DFT results

[DFT-PBEsol] Ta₂Ti(0001) slab [P-3m1, no. 164], 8.5 Å thick film: E_vac − EF = 3.72 eV